Compound	Symmetry	Method	Lowest frequency by r2SCAN with dispersion forces among the optical phonons at the zone's centre and the waves that double the cell [cm⁻¹]
Ag₄HgGe₂S₇	Cc, monoclinic	r2SCAN+rVV10	17
ZnInAsSe	R3m	r2SCAN+rVV10	35